First-principles data

When the (30-1) surface of Pd4Cu3 (space group C2/m) is calculated with r2SCAN (remark: perhaps lowered by a distortion), the E_surf is 1.65 J m⁻². We ran r2SCAN on the (021) face of HfZrN (space group Pmn2_1) and found that its E_surf is 2.00 J m⁻². When the (211) surface of In32P31S (space group P-43m) is calculated with r²SCAN+rVV10, the E_surf is 1.00 J m⁻². When the (110) face of Ca2Pt2Ga (space group C2/c) is calculated with r2SCAN, the E_surf is 1.05 J m⁻². We ran r2SCAN on the (401) face of Sc2Zr (space group C2/m) and found that its E_surf is 1.38 J m⁻². When the (10-10) face of InMo3Te3 (space group P6_3/m) is calculated with r2SCAN, the E_surf is 0.11 J m⁻². We ran r2SCAN on the (110) face of CsCl-type PdBe and found that its E_surf is 1.79 J m⁻². We ran r2SCAN on the (0001) face of KP3O8 (space group P-3) and found that its E_surf is 0.37 J m⁻². We ran r2SCAN on the (010) face of eta2-CuAl and found that its E_surf is 1.40 J m⁻². We ran r2SCAN on the (10-12) face of Li3LaPd2 (space group P6/mmm) and found that its E_surf is 0.84 J m⁻². We ran r²SCAN+rVV10 on the (11-20) face of Ge3Te2Se (space group P3m1) and found that its E_surf is 0.48 J m⁻². We ran r2SCAN on the (02-21) surface of Zr2ZnAl3 (space group R-3m) and found that its E_surf is 1.84 J m⁻². We ran r2SCAN on the (100) face of Ni8GeSi7 (space group P-1) (spin-restricted) and found that its E_surf is 1.83 J m⁻². When the (001) face of Cs3YTe3 (space group C2/m) is calculated with r2SCAN, the E_surf is 0.20 J m⁻². We ran r2SCAN on the (112) surface of MoNiP (space group Pnma) (no spin) and found that its E_surf is 1.55 J m⁻². We ran r²SCAN+rVV10 on the (100) face of cubic RuO4 and found that its E_surf is 0.18 J m⁻². We ran r2SCAN on the (213) face of GdV2O4 (space group I4_1/amd) and found that its E_surf is 1.51 J m⁻². When the (210) face of Zn2TeS (space group Pna2_1) is calculated with r²SCAN+rVV10, the E_surf is 0.47 J m⁻². When the (-111) face of Ca7Zn24PtO32 (space group P1) is calculated with r2SCAN, the E_surf is 0.84 J m⁻². When the (131) face of Nb3GaN (space group Cmcm) is calculated with r2SCAN, the E_surf is 2.12 J m⁻². When the (132) face of Hg3TeS2 (space group Imm2) is calculated with r²SCAN+rVV10, the E_surf is 0.30 J m⁻². When the (10-11) face of SrIn3 (space group P6_3/mmc) is calculated with r²SCAN+rVV10, the E_surf is 0.73 J m⁻². When the (001) surface of Ni3IrSi4 (space group P21/m) (no spin) is calculated with RPBE, the E_surf is 1.50 J m⁻². We ran r2SCAN on the (10-14) face of Nb6Cr7 (space group R-3m) and found that its E_surf is 2.47 J m⁻².